Calculated properties

At the r2SCAN+rVV10 level, triclinic C12H7BrCl2O3S (P-1, triclinic) shows a mean Bader basin volume (C) of 10.4 Å³, a mean Bader basin volume (H) of 6.2 Å³, a mean Bader basin volume (O) of 16.9 Å³, a mean Bader basin volume (S) of 5.6 Å³, a mean Bader basin volume (Br) of 37.0 Å³ and a mean Bader basin volume (Cl) of 29.6 Å³.